| compound | space group | lab value | functional | remark | result |
|---|---|---|---|---|---|
| ZnCs2Ge3S8 | P21/c, #14 | - | PBE0 | it relaxed far from the starting structure | heat of formation -0.84 eV per atom |
| scheelite-type BaWO4 | I41/a | static permittivity = 8.1 (scheelite, ceramic, at microwave frequency) | HSEsol | - | static dielectric constant 8.7 |
| FeLa4Sb2S10 | Pbcm, #57 | - | r2SCANh | - | spin magnetic moment of Fe 3.31 μB |
| LaRu4P12 | Im-3 | - | SCAN | - | orientation-averaged shear modulus G 113 GPa; isotropic Young's modulus 279 GPa; polycrystalline Poisson's ratio ν 0.237; elastic stiffness c11 322 GPa; elastic stiffness c12 105 GPa; elastic stiffness c13 105 GPa |